crystal	symmetry	system	functional	atomic volume [Å³ per atom]
monoclinic TlIn4Br3I2	C2/m	-	DFT (r2SCAN)	39
rhombohedral CuGePTe	R3m	-	hybrid DFT (HSE06)	23
monoclinic CdZn5STe2Se3	Cm	-	rev-vdW-DF2	26
trigonal InGa2AsSb2	P3m1	-4.5% biaxial strain in the (10-10) plane	hybrid DFT (HSE06)	27